Ti$_3$Nb$_3$Ta$_2$C$_6$ (space group Pm)
functional: PET-OMAD-S (machine-learned potential)
volume: 11.9 Å³ per atom